Computed values

Within r²SCAN+rVV10, against HSE06's band edges, interstitial H in PbCuBr3 (Cmcm) is found to have a donor transition level below the conduction band minimum of 1.54 eV, a Hi acceptor level above the VBM of 1.61 eV and an energy separation between the deepest defect level and the nearest band edge of 1.14 eV.
A H_i center in NaLaSiSe4 (P21, #4) was studied in r²SCAN+rVV10, against HSE06's band edges, where its donor transition level below the conduction band minimum equals 1.45 eV, its acceptor level above the VBM equals 1.60 eV and its energy separation between the deepest defect level and the nearest band edge equals 1.45 eV.
Within r²SCAN, against HSE06's band edges, a Na_Ca center in CaPdF4 (I4/mcm, #140) is found to have a donor transition level below the conduction band minimum of 3.43 eV, an acceptor ionization energy of the dopant of 1.50 eV and an energy separation between the deepest defect level and the nearest band edge of 1.50 eV.
Interstitial H in CsCaSb (P4/nmm) was studied in r²SCAN+rVV10, against HSE06's band edges, where its donor transition level below the conduction band minimum equals 1.34 eV, its Hi acceptor level above the VBM equals 1.07 eV and its energy separation between the deepest defect level and the nearest band edge equals 1.07 eV.